DFT results

[hybrid DFT (HSE06)] double perovskite strontium gallium tantalate [Fm-3m]: electronic part of the relative permittivity (εel) = 3.97, RI = 1.99, birefringence = 0.000, normal-incidence reflectivity from ε∞ = 0.110, electronic polarisability = 14.6 Å³ per formula unit
[hybrid DFT (HSE06)] monoclinic SrCaMgSi2O7 [P2_1]: electronic part of the relative permittivity (εel) = 2.65, RI = 1.63, birefringence = 0.012, normal-incidence reflectivity from ε∞ = 0.057, electronic polarisability = 13.5 Å³ per formula unit
[r2SCAN and r2SCAN+rVV10] TlBiTe2 [R-3m]: electronic part of the relative permittivity (εel) = 23.3, ionic dielectric constant ε_ion = 72.0, RI = 4.82, birefringence = 0.275, normal-incidence reflectivity from ε∞ = 0.431, electronic polarisability = 29.2 Å³ per formula unit
[DFT (r2SCAN)] orthorhombic cobalt phosphosulphide [Pca2_1]: electronic part of the relative permittivity (εel) = 16.7, ionic dielectric constant ε_ion = 3.58, RI = 4.08, birefringence = 0.027, normal-incidence reflectivity from ε∞ = 0.368, electronic polarisability = 7.91 Å³ per formula unit
[hybrid DFT (HSE06)] monoclinic Co(NH3)2Cl2 [C2/m]: electronic part of the relative permittivity (εel) = 2.90, RI = 1.70, birefringence = 0.091, normal-incidence reflectivity from ε∞ = 0.067, electronic polarisability = 10.8 Å³ per formula unit
[r2SCAN and HSE06] AlRuF6 [R-3]: electronic part of the relative permittivity (εel) = 2.42, ionic dielectric constant ε_ion = 2.54, RI = 1.56, birefringence = 0.008, normal-incidence reflectivity from ε∞ = 0.047, electronic polarisability = 7.01 Å³ per formula unit
[DFT (r2SCAN)] orthorhombic CsSiB3O7 [Pna2_1]: electronic part of the relative permittivity (εel) = 2.41, ionic dielectric constant ε_ion = 2.77, RI = 1.55, birefringence = 0.051, normal-incidence reflectivity from ε∞ = 0.047, electronic polarisability = 12.4 Å³ per formula unit
[hybrid DFT (HSE06)] orthorhombic Mg7SiN6 [Ibam]: electronic part of the relative permittivity (εel) = 4.70, RI = 2.17, birefringence = 0.025, normal-incidence reflectivity from ε∞ = 0.136, electronic polarisability = 20.9 Å³ per formula unit
[hybrid DFT (HSE06)] monoclinic FeC2O4·2H2O [C2/c]: electronic part of the relative permittivity (εel) = 2.55, RI = 1.60, birefringence = 0.241, normal-incidence reflectivity from ε∞ = 0.053, electronic polarisability = 9.62 Å³ per formula unit
[hybrid DFT (HSE06)] monoclinic C4H12Cl2FeO4 [P2_1/c]: electronic part of the relative permittivity (εel) = 2.55, RI = 1.60, birefringence = 0.086, normal-incidence reflectivity from ε∞ = 0.053, electronic polarisability = 17.8 Å³ per formula unit
[DFT (r2SCAN)] monoclinic lithium triniobate [P2_1/c]: electronic part of the relative permittivity (εel) = 5.16, ionic dielectric constant ε_ion = 29.2, RI = 2.27, birefringence = 0.105, normal-incidence reflectivity from ε∞ = 0.151, electronic polarisability = 19.1 Å³ per formula unit
[hybrid DFT (HSE06)] orthorhombic SrCa2Se3 [Immm]: electronic part of the relative permittivity (εel) = 4.89, RI = 2.21, birefringence = 0.001, normal-incidence reflectivity from ε∞ = 0.142, electronic polarisability = 22.1 Å³ per formula unit